Computed values

Task: estimate the r2SCAN+rVV10 result for the ligand transfer F* + SiHCl(CH3)2 → H* + SiFCl(CH3)2, which hands H to a top Hf atom (originally bonded to 5 F and 3 O) on fluorinated monoclinic HfO2(-111) surface at a F coverage of 18.3 nm⁻² (1.31 nm² cell) (remark: the product has a lower form; the starting site has a lower form; the surface is metastable, as it has a lower form).
Answer: zero-point correction to the reaction energy (from the separated reactants to the separated products) -0.01 eV

Task: estimate the r2SCAN+rVV10 result for the etch step F(g) → F (on its neighbour Si), with none of the surface's bonds parted (the first reaction of F• near the Ge-Si back bond of (*Ge)(*Si)GeF2; once the site has reacted with 1 F2) on 2×1-reconstructed Si0.5Ge0.5(100) surface, one F per dimer atom (near the site: one Si atom starts bonded to Si at 2.34, Si at 2.36, Si at 2.38, Ge at 2.40 Å, 1.22 nm² cell) (remark: its electronic state is in doubt; one random arrangement of the alloy).
Answer: zero-point correction to the reaction energy (from the separated reactants to the product) 0.03 eV

Task: estimate the r2SCAN+rVV10 result for the reaction OH* + H2S → SH* + H2O (surface group's replacement) on hydroxylated hexagonal La2O3(0001), with 10.0 OH per nm² (1.20 nm² cell) (remark: the product isn't quite the equation's).
Answer: zero-point correction to the reaction energy (from the separated reactants to the separated products) 0.06 eV

Q: What does r2SCAN+rVV10 give for the etch step (*O)2Si(OH)2 + HF(g) → (*O)SiF(OH)2 + *OH (HF breaking the Si-O back bond) on amorphous SiO2 with 4.1 OH per nm² (at a site where one Si atom starts bonded to O at 1.60, O at 1.63, O at 1.64, O at 1.64 Å, 1.45 nm² cell) (remark: one patch of a glass that a learned potential made; one site of one small amorphous model; the surface is metastable, as it has a lower form)?
A: The zero-point correction to the reaction energy (from the separated reactants to the product) is 0.07 eV.

Task: estimate the r2SCAN+rVV10 result for the etch step HBr(g) → Br (on 1 Zr) + H (on 1 O) (HBr splitting its H-Br bond, starting over Zr and O) on hydroxyl-covered monoclinic ZrO2(001) bearing 7.5 μ-OH per nm² (1.07 nm² cell).
Answer: zero-point correction to the reaction energy (from the separated reactants to the product) 0.15 eV

Task: estimate the r2SCAN+rVV10 result for the reaction O-GaEt2* + OH → O-GaEt(OH)* + Et (ligand's substitution by a radical; following O-H* + GaEt3 → O-GaEt2* + C2H6; the grafted Ga is bonded to one O and one OH of the surface) on hydroxylated β-Ga2O3(010), with 5.8 terminal OH and 5.8 bridging OH per nm² (1.37 nm² cell).
Answer: zero-point correction to the reaction energy (from the separated reactants to the separated products) -0.02 eV

Task: estimate the r2SCAN+rVV10 result for the reaction O-H* + Ti(OiPr)4 → O-Ti(OiPr)3* + iPrOH (first ligand exchange) on chlorinated α-Al2O3(0001) with terminal Cl at 5.1 nm⁻² and bridging OH at 5.1 nm⁻² (1.37 nm² cell).
Answer: zero-point correction to the reaction energy (from the separated reactants to the separated products) -0.02 eV

Q: What does r2SCAN+rVV10 give for the reaction OH* + NH3 → NH2* + H2O (surface group's replacement) on hydroxylated wurtzite ZnO(0001), OH_br density = 5.6 nm⁻² (br = bridging) (1.08 nm² cell) (remark: the polar slab has an unscreened field; the product isn't quite the equation's)?
A: The zero-point correction to the reaction energy (from the separated reactants to the separated products) is -0.01 eV.